Simulation summary

model SiOCH: methylated a-SiO2, 2.8 Si-CH3 nm⁻², 1.4 OH nm⁻², reaction O-H* + MoO2Cl2 → O-MoO2Cl* + HCl at a full inhibitor layer of (dimethylamino)trimethylsilane (bound by SiMe3(NMe2) + H* → SiC3H9* + C2H7N; 0.7 per nm²), 1.45 nm² surface unit cell, gas-phase pressure of 10 Pa | transition-state theory on rev-vdW-DF2//r2SCAN+rVV10 (remark: not checked against measurements; one patch of a glass that a learned potential made; the slab may have a lower form; with estimated vibrations) | Arrhenius activation energy of the reaction from the adsorbed state (400 °C): 1.01 eV | log10 of the rate constant of the reaction from the adsorbed state in s⁻¹ (400 °C): 4.9 | log10 of the reverse rate constant in s⁻¹ (400 °C): 8.7 | log10 of the reaction probability per collision (400 °C): -9.4